Zn-doped AlSb (F-43m, 6.25% of Al sites substituted, 1.1×10²¹ cm⁻³), ordered neutral dopants, r2SCAN+rVV10 lattice parameters of the pristine host, spin-orbit coupling neglected; HSE06 on r²SCAN geometries (remark: this method missed its lab check); hole Drude effective mass: 0.428 m₀; unscreened Drude plasma energy: 1.86 eV
heavily doped BP (F-43m) with 1.56% substitution of P by C ([C] = 6.7×10²⁰ cm⁻³), neutral dopants in a periodic supercell, undoped r2SCAN lattice parameters, without SOC; TASK on r²SCAN geometries (remark: the same calculation in HSE06 missed its lab check); hole Drude effective mass: 0.356 m₀; unscreened Drude plasma energy: 1.61 eV
As_Se-substituted γ-InSe (R3m) at an As fraction of 2% on the Se site, 3.4×10²⁰ cm⁻³, bulk layered, fixed cell of the undoped crystal (r2SCAN+rVV10), periodic neutral dopants, lower-half site (along z) with 3 In nearest neighbors, 3m site, SOC excluded; LAK on r²SCAN+rVV10 geometries (remark: the same calculation in HSE06 missed its lab check; another form is close in energy, and other methods may prefer it; the mass is rough, as the band is strongly mixed); hole Drude effective mass: 0.520 m₀; unscreened Drude plasma energy: 0.949 eV